With RPBE, we obtain for Mn substituting for Ni at the Σ9 (221)[1-10] symmetric tilt grain boundary in CsCl-type NiAl (areal solute density 1/0.74 nm⁻²) (remark: not checked against measurements) a segregation energy at the most stable site, relative to a substitutional site in bulk NiAl (negative = favorable segregation) of -0.43 eV.